{"formula": "a-InGaZnO₄ (low density, 5.53 g/cc)", "case": "O atom (bonded to 1 In, 1 Ga and 1 Zn; 2.28 Å from the defect) at interstitial H (charge -1; as a hydroxyl; nearest metals Zn at 2.4 Å, Zn at 2.4 Å, Ga at 2.5 Å, In at 2.9 Å and Ga at 2.9 Å)", "xc": "HSE06 on r²SCAN geometries", "remark": "such values missed their lab check; a learned potential made the glass; metals trap two of the electrons, and in HSE06 such forms are almost never as stable as charge +1; includes a lasting rearrangement of the glass", "¹⁷O quadrupole coupling C_Q (eQV_zz/h) [MHz]": 4.94}